{"formula": "bare W(100)", "case": "one impact of a neutral 25 eV He atom, incident along the normal, on a line that passes 1.08 Å from W at the top and 1.44 Å from W 1.5 Å below the top, slab at 0 K, depths below the host's highest atom, negative above it", "xc": "r2SCAN molecular dynamics", "remark": "one trajectory, not a mean", "kinetic energy of the impinging particle at a simulation time of 0.4 fs [eV]": 24.97, "kinetic energy of the impinging particle at a simulation time of 2.2 fs [eV]": 24.90, "kinetic energy of the impinging particle at a simulation time of 4.1 fs [eV]": 24.70, "kinetic energy of the impinging particle at a simulation time of 6 fs [eV]": 23.86, "kinetic energy of the impinging particle at a simulation time of 8 fs [eV]": 18.94, "kinetic energy of the impinging particle at a simulation time of 10.2 fs [eV]": 18.42}
{"formula": "fluorinated monoclinic HfO2(-111), with 18.3 F per nm²", "case": "one impact of a neutral 5 eV F atom, incident along the normal, on a line that passes 1.14 Å from F 1.0 Å above the top and 1.30 Å from Hf 0.5 Å below the top, slab at 0 K, depths below the host's highest atom, negative above it", "xc": "r2SCAN molecular dynamics", "remark": "the total energy wasn't well conserved; one trajectory, not a mean", "kinetic energy of the impinging particle at a simulation time of 1.3 fs [eV]": 5.03, "kinetic energy of the impinging particle at a simulation time of 10.1 fs [eV]": 5.06, "kinetic energy of the impinging particle at a simulation time of 18.9 fs [eV]": 4.62, "kinetic energy of the impinging particle at a simulation time of 25.9 fs [eV]": 3.28, "kinetic energy of the impinging particle at a simulation time of 29.1 fs [eV]": 3.01, "kinetic energy of the impinging particle at a simulation time of 40.8 fs [eV]": 2.49}
{"formula": "amorphous SiO2 with 4.1 Si-CH3 per nm²", "case": "one impact of a neutral 25 eV Ar atom, incident along the normal, aimed at a point 0.1 Å from the highest Si atom, on a line that passes 1.28 Å from H 1.7 Å above the top and 1.40 Å from C 0.8 Å above the top, slab at 0 K, depths below the host's highest atom, negative above it", "xc": "r2SCAN molecular dynamics", "remark": "the total energy wasn't well conserved; one trajectory, not a mean; a learned potential made the glass", "kinetic energy of the impinging particle at a simulation time of 37.2 fs [eV]": 3.91, "kinetic energy of the impinging particle at a simulation time of 54.2 fs [eV]": 2.38, "kinetic energy of the impinging particle at a simulation time of 70.6 fs [eV]": 3.41, "kinetic energy of the impinging particle at a simulation time of 85.6 fs [eV]": 3.44, "kinetic energy of the impinging particle at a simulation time of 116 fs [eV]": 3.45, "kinetic energy of the impinging particle at a simulation time of 130.8 fs [eV]": 3.46}
{"formula": "graphite(0001)", "case": "one impact of a neutral 30 eV Ar atom, incident along the normal, aimed at a point 0.1 Å from the middle of the widest gap between the top atoms, on a line that passes 1.32 Å from C at the top and 1.36 Å from C at the top, slab at 0 K, depths below the host's highest atom, negative above it", "xc": "r2SCAN molecular dynamics", "remark": "one trajectory, not a mean", "kinetic energy of the impinging particle at a simulation time of 1.1 fs [eV]": 30.01, "kinetic energy of the impinging particle at a simulation time of 6.5 fs [eV]": 29.53, "kinetic energy of the impinging particle at a simulation time of 12 fs [eV]": 26.11, "kinetic energy of the impinging particle at a simulation time of 18.4 fs [eV]": 13.62, "kinetic energy of the impinging particle at a simulation time of 20 fs [eV]": 10.02, "kinetic energy of the impinging particle at a simulation time of 43.9 fs [eV]": 1.62}
{"formula": "adsorbate-free buckled-dimer Si(100)-p(2×2) surface", "case": "one impact of a neutral 50 eV Ar atom, incident at 30° from the normal, on a line that passes 0.40 Å from Si 0.7 Å below the top and 1.33 Å from Si 1.4 Å below the top, slab at 0 K, depths below the host's highest atom, negative above it", "xc": "r2SCAN molecular dynamics", "remark": "one trajectory, not a mean", "kinetic energy of the impinging particle at a simulation time of 23.2 fs [eV]": 22.46, "kinetic energy of the impinging particle at a simulation time of 30 fs [eV]": 8.78, "kinetic energy of the impinging particle at a simulation time of 73.4 fs [eV]": 6.23, "kinetic energy of the impinging particle at a simulation time of 121.5 fs [eV]": 6.54, "kinetic energy of the impinging particle at a simulation time of 156 fs [eV]": 6.64, "kinetic energy of the impinging particle at a simulation time of 201.6 fs [eV]": 6.81}
{"formula": "single MoS2 sheet", "case": "one impact of a neutral 25 eV Ar atom, incident along the normal, on a line that passes 1.44 Å from S at the top and 1.89 Å from S at the top, slab at 0 K, depths below the host's highest atom, negative above it", "xc": "r2SCAN molecular dynamics", "remark": "one trajectory, not a mean", "kinetic energy of the impinging particle at a simulation time of 1.2 fs [eV]": 25.02, "kinetic energy of the impinging particle at a simulation time of 7.1 fs [eV]": 24.91, "kinetic energy of the impinging particle at a simulation time of 13.1 fs [eV]": 24.05, "kinetic energy of the impinging particle at a simulation time of 19.2 fs [eV]": 20.55, "kinetic energy of the impinging particle at a simulation time of 26.3 fs [eV]": 13.08, "kinetic energy of the impinging particle at a simulation time of 38.3 fs [eV]": 4.52}
{"formula": "pristine Si0.5Ge0.5(100) in the p(2×2) asymmetric-dimer configuration", "case": "one impact of a neutral 25 eV Ar atom, incident along the normal, aimed at a point 0.1 Å from the middle of the widest gap between the top atoms, on a line that passes 0.51 Å from Ge 2.9 Å below the top and 1.52 Å from Ge 4.3 Å below the top, slab at 0 K, depths below the host's highest atom, negative above it", "xc": "r2SCAN molecular dynamics", "remark": "one trajectory, not a mean", "kinetic energy of the impinging particle at a simulation time of 1.2 fs [eV]": 25.03, "kinetic energy of the impinging particle at a simulation time of 7.1 fs [eV]": 24.99, "kinetic energy of the impinging particle at a simulation time of 13 fs [eV]": 24.71, "kinetic energy of the impinging particle at a simulation time of 19 fs [eV]": 23.63, "kinetic energy of the impinging particle at a simulation time of 25.2 fs [eV]": 20.44, "kinetic energy of the impinging particle at a simulation time of 32.2 fs [eV]": 13.54}
{"formula": "rearranged form of amorphous Si3N4 with NH2 and NH", "case": "one impact of a neutral 5 eV H atom, incident along the normal, on a line that passes 1.12 Å from N 4.2 Å below the top and 0.41 Å from Si 5.2 Å below the top, slab at 0 K, depths below the host's highest atom, negative above it", "xc": "r2SCAN molecular dynamics", "remark": "the total energy wasn't well conserved; one trajectory, not a mean; a learned potential made the glass", "kinetic energy of the impinging particle at a simulation time of 12.5 fs [eV]": 4.84, "kinetic energy of the impinging particle at a simulation time of 14.6 fs [eV]": 4.10, "kinetic energy of the impinging particle at a simulation time of 18.1 fs [eV]": 1.05, "kinetic energy of the impinging particle at a simulation time of 23.1 fs [eV]": 3.80, "kinetic energy of the impinging particle at a simulation time of 34.5 fs [eV]": 3.54, "kinetic energy of the impinging particle at a simulation time of 46.3 fs [eV]": 3.87}
{"formula": "clean Pt(111) surface", "case": "one impact of a neutral 4 eV Xe atom, incident at 45° from the normal, on a line that passes 0.94 Å from Pt at the top and 1.90 Å from Pt at the top, slab at 0 K, at the moment of the greatest force on the projectile", "xc": "r2SCAN molecular dynamics", "remark": "the total energy wasn't well conserved; one trajectory, not a mean", "E_kin,proj [eV]": 2.71}
{"formula": "clean Cu(111) surface", "case": "one impact of a neutral 25 eV F atom, incident along the normal, aimed at a point 0.1 Å from the highest Cu atom, on a line that passes 0.10 Å from Cu at the top and 1.36 Å from Cu 2.1 Å below the top, slab at 0 K, depths below the host's highest atom, negative above it", "xc": "r2SCAN molecular dynamics", "remark": "the pseudopotentials make the closest collision's repulsion too low; one trajectory, not a mean", "kinetic energy of the impinging particle at a simulation time of 0.5 fs [eV]": 26.91, "kinetic energy of the impinging particle at a simulation time of 4.3 fs [eV]": 28.10, "kinetic energy of the impinging particle at a simulation time of 8 fs [eV]": 27.32, "kinetic energy of the impinging particle at a simulation time of 12.5 fs [eV]": 0.62, "kinetic energy of the impinging particle at a simulation time of 15 fs [eV]": 5.97, "kinetic energy of the impinging particle at a simulation time of 21.7 fs [eV]": 9.47}
{"formula": "clean Mo(110) surface", "case": "one impact of a neutral 25 eV F atom, incident along the normal, aimed at a point 0.1 Å from the highest Mo atom, on a line that passes 0.10 Å from Mo at the top and 1.47 Å from Mo 2.1 Å below the top, slab at 0 K, depths below the host's highest atom, negative above it", "xc": "r2SCAN molecular dynamics", "remark": "one trajectory, not a mean", "kinetic energy of the impinging particle at a simulation time of 0.5 fs [eV]": 27.26, "kinetic energy of the impinging particle at a simulation time of 4.3 fs [eV]": 28.66, "kinetic energy of the impinging particle at a simulation time of 7.9 fs [eV]": 29.24, "kinetic energy of the impinging particle at a simulation time of 12.8 fs [eV]": 1.92, "kinetic energy of the impinging particle at a simulation time of 19.7 fs [eV]": 15.48, "kinetic energy of the impinging particle at a simulation time of 24.8 fs [eV]": 14.48}